The band of the antisymmetric C-H stretch of CH3 bonded to N (mixed with the symmetric C-H stretch of CH3 bonded to C; antisymmetric C-H stretch of CH2 bonded to C and N; the lower in wavenumber of 2 such; one mode per cell) at the reacting site after the step (O)2Hf(NEtMe)2* + H2O → (O)2Hf(NEtMe)(OH)* + HNEtMe (earlier: Hf(NEtMe)4 binds at O-H and loses NEtMe as HNEtMe, then the grafted group loses NEtMe as HNEtMe to another O-H) on amorphous SiO2 with 4.1 OH/nm² (cell area 1.5 nm²) was studied in DFT-PBEsol (remark: such values missed their lab check in r2SCAN+rVV10; one small patch, and a learned potential made the glass; the product may have lower forms), where its ν̃_harm equals 2945 cm^-1.
Within r2SCAN+rVV10, the band of the Si-N stretch of N bonded to two C and Si (mixed with the symmetric N-C stretch of CH3 bonded to N; one mode per cell) at the reacting site before the step O-H* + O-SiMe2(NMe2)* → (O)2SiMe2* + HNMe2 (earlier: SiMe2(NMe2)2 binds at O-H and loses NMe2 as HNMe2) on amorphous InGaZnO4 with 6.9 OH/nm² (cell area 1.2 nm²) (remark: such values missed their lab check in r2SCAN+rVV10; one small patch, and a learned potential made the glass) is found to have a ν̃_harm of 608 cm^-1 and a harmonic frequency with H replaced by D of 553 cm^-1.